DFT results

[PBE0-D3(BJ)/SMD//B3LYP-D4] OH⁻-induced splitting of Sc(OH)2(H2O)-OSc(OH)2(H2O) (Sc2O3 model cluster) at its Sc–O bond under aqueous conditions, 3 further explicit waters, etchant at 1 mol/L, hydrolysis (remark: this method missed its lab check; the metal has fewer neighbors than in many solids, so may react far more easily than its film; the metal may hold too few waters; ωB97M-V's barriers on metals are below measured ones; forms with a further bridge, which can be much lower, were left out): Gibbs free energy barrier at 25 °C (largest rise from the reactants or any preceding minimum) = 47.1 kJ/mol, log10 of the per-bond transition state theory rate in s⁻¹ at 25 °C in 1 M etchant = 4.5
[LAK on r2SCAN geometries] amorphous ternary oxide containing indium and zinc in a mole ratio of 1 to 3, Zn atom (neighbours O at 1.96, 1.99 and 2.01 Å; H at 1.78 Å; nearest metal Zn at 2.80 Å; 1.78 Å from the defect) at an O vacancy holding one H (charge +1; as H on metal; the missing O was bonded to 1 In and 3 Zn; nearest metals In at 1.9 Å, Zn at 2.0 Å, Zn at 2.0 Å, Zn at 2.3 Å and Zn at 3.4 Å) (remark: such values missed their lab check; a learned potential made the glass; includes a lasting rearrangement of the glass): C_Q (e²qQ/h) of ⁶⁷Zn = 14.8 MHz, η (EFG) = 0.27